Calculated properties

When Ti on the Ni site at the coincidence interface between NiAl(110) and Ta-terminated TaN(0001) in the WC structure (interfacial solute density of one atom per 1.51 nm², 13:20 surface cells in coincidence at 16.1°, TaN side strained by 1.5% and -0.6%) is calculated with RPBE (remark: the same calculation in r2SCAN missed its lab check; an idealized interface, with no sites tried inside the TaN; the conductor would break within itself first), the change in Griffith work of interfacial separation per solute atom (Rice-Wang, negative if embrittling), solute on the TaN fracture surface is 0.25 eV. When hydrogen at the Σ27 (115)[1-10] symmetric tilt boundary in face-centered cubic copper (A = 1.00 nm² per solute) is calculated with RPBE (remark: only its sign in r2SCAN was checked against measurements), the solute-induced change in the work of separation per solute atom in the Rice-Wang model, lowest-energy site on either fracture surface (negative = embrittling) is -0.55 eV. We ran DFT (PBEsol) on Al-site Zr at the [1-10] symmetric tilt Σ3 (111) grain boundary in CsCl-type RhAl (A = 0.61 nm² per solute) (remark: not checked against measurements; the fracture surfaces are metastable) and found that its solute-induced change in the work of separation per solute atom in the Rice-Wang model, lowest-energy site on either fracture surface (negative = embrittling) is -0.65 eV. We ran DFT (PBEsol) on Ru substituting for Sc at the coincidence interface of Al3Sc(111) with N-terminated wurtzite AlN(000-1) (one solute atom per 1.16 nm², matched at 4:13 surface cells, rotated by 13.9°, AlN strained by 3.2% and 3.2%) (remark: the same calculation in r2SCAN missed its lab check; an idealized interface, with no sites tried inside the AlN; the fracture surfaces are metastable; the conductor would break within itself first) and found that its change in Griffith work of interfacial separation per solute atom (Rice-Wang, negative if embrittling), solute on the Al3Sc fracture surface is -0.40 eV. We ran r2SCAN meta-GGA on S substituting for Si at the coincidence interface of tetragonal MoSi2(110) with O-terminated α-quartz SiO2(0001) (interfacial solute density of one atom per 1.59 nm², 9:7 surface cells in coincidence at 19°, SiO2 side strained by 4.4% and 4%) (remark: this method missed its lab check; an idealized interface, with no sites tried inside the SiO2; the partner has distorted; the conductor would break within itself first; the fracture surfaces are metastable; the bare oxygen-rich face may have a lower form) and found that its change in Griffith work of interfacial separation per solute atom (Rice-Wang, negative if embrittling), solute on the MoSi2 fracture surface is -1.46 eV and its change in interfacial work of separation ΔW_sep per area, solute on the MoSi2 side after fracture is -0.15 J m⁻². We ran DFT (PBEsol) on Ge at the coincidence interface of Ru(0001) with Ta-terminated WC-type TaN(0001) (one solute atom per 1.01 nm², matched at 16:13 surface cells, rotated by 13.9°, TaN strained by 2.2% and 2.2%) (remark: the same calculation in r2SCAN missed its lab check; an idealized interface, with no sites tried inside the TaN; the conductor would break within itself first) and found that its change in Griffith work of interfacial separation per solute atom (Rice-Wang, negative if embrittling), solute on the TaN fracture surface is -0.65 eV. We ran r2SCAN meta-GGA on W-for-Si substitution at the Si-terminated CoSi2(111)/Ta-terminated TaN(0001) (WC-type) CSL interface (interfacial solute density of one atom per 0.86 nm², 7:12 surface cells in coincidence at 10.9°, TaN side strained by -2.2% and -2.2%) (remark: this method missed its lab check; an idealized interface, with no sites tried inside the TaN; may depend strongly on the coverage; the conductor would break within itself first) and found that its change in Griffith work of interfacial separation per solute atom (Rice-Wang, negative if embrittling), solute on the CoSi2 fracture surface is -0.18 eV and its change in interfacial work of separation ΔW_sep per area, solute on the CoSi2 side after fracture is -0.03 J m⁻². When Mn dopant at the coincident-lattice interphase boundary between Ru(0001) and body-centred cubic Ta(110) (one solute atom per 0.76 nm², with Ta strained 0.2% and -1.8% to fit a 6:5 surface-cell match at 19.5° rotation) is calculated with DFT (PBEsol) (remark: the same calculation in r2SCAN missed its lab check; an idealized interface, with no sites tried inside the Ta; the conductor would break within itself first), the Rice-Wang change in work of separation per solute atom, solute on the Ru fracture surface (negative if embrittling) is -0.04 eV. When Ca in the Σ5 (001) twist grain boundary of BCC Mo (A = 0.99 nm² per solute) is calculated with DFT (PBEsol) (remark: only its sign in r2SCAN was checked against measurements), the solute-induced change in the work of separation per solute atom in the Rice-Wang model, lowest-energy site on either fracture surface (negative = embrittling) is -3.60 eV. When zinc atom in place of aluminum at the Σ5 [001](310) symmetric tilt grain boundary in L12 Al3Sc (A = 1.06 nm² per solute) is calculated with r2SCAN meta-GGA (remark: not checked against measurements), the solute-induced change in the work of separation per solute atom in the Rice-Wang model, lowest-energy site on either fracture surface (negative = embrittling) is 0.13 eV, the change in the Griffith work of interfacial separation due to the solute (most stable site on either fracture surface) is 0.02 J m⁻² and the FS segregation energy of the solute from a substitutional site in bulk Al3Sc, minimum-energy site on either fracture surface (negative = bound) is -0.14 eV. We ran DFT (PBEsol) on Ni at the Ru(0001)/TiN(001) coincidence interface (interfacial solute density of one atom per 1.01 nm², 16:11 surface cells in coincidence at 4.3°, TiN side strained by 3.1% and -0.2%) (remark: the same calculation in r2SCAN missed its lab check; an idealized interface, with no sites tried inside the TiN) and found that its change in Griffith work of interfacial separation per solute atom (Rice-Wang, negative if embrittling), solute on the TiN fracture surface is 2.96 eV. We ran DFT (PBEsol) on Sn substituting for Ni at the (011) twin boundary in MnP-type NiSi (one solute atom per 0.66 nm²) (remark: not checked against measurements) and found that its Rice-Wang change in work of separation per solute atom, solute left in its as-cleaved position (negative if embrittling) is -2.85 eV. When Ta at the coincidence interface of Ir(111) with β-Si3N4(0001) (one solute atom per 1.60 nm², matched at 25:3 surface cells, rotated by 30°, Si3N4 strained by 3.2% and 3.2%) is calculated with DFT (PBEsol) (remark: the same calculation in r2SCAN missed its lab check; an idealized interface, with no sites tried inside the Si3N4; the fracture surfaces are metastable), the Rice-Wang change in work of separation per solute atom, solute on the Ir fracture surface (negative if embrittling) is 0.40 eV. When Ta substituting for Ni at the Σ9 (221)[1-10] symmetric tilt grain boundary in CsCl-type NiAl (one solute atom per 0.74 nm²) is calculated with r2SCAN meta-GGA (remark: not checked against measurements; may depend strongly on the coverage; the cut leaves faces that lie above the crystal's plain ones), the solute-induced change in the work of separation per solute atom in the Rice-Wang model, lowest-energy site on either fracture surface (negative = embrittling) is -0.80 eV, the change in the Griffith work of interfacial separation due to the solute (most stable site on either fracture surface) is -0.17 J m⁻² and the FS segregation energy of the solute from a substitutional site in bulk NiAl, minimum-energy site on either fracture surface (negative = bound) is -2.24 eV. We ran RPBE+D4 on Cl substituting for Si at the coincidence interface of B20 CoSi(001) with two sheets of graphene (one solute atom in 0.77 nm², cells matched 4:15 at the surfaces, in-plane twist 15°, graphene strains 0.8% and -3%) (remark: the same calculation in r2SCAN missed its lab check; an idealized interface, with no sites tried inside the graphene; the interface was relaxed in a higher electronic state; the host has moments that may be an artifact) and found that its per-solute change in Griffith work of fracture with the solute retained on the graphene surface (Rice-Wang theory, negative if embrittling) is 2.66 eV. We ran RPBE on manganese substituting for silicon at the (211) twin boundary in C11b MoSi2 (A = 0.85 nm² per solute) (remark: not checked against measurements) and found that its Rice-Wang change in work of separation per solute atom, solute left in its as-cleaved position (negative if embrittling) is 0.50 eV.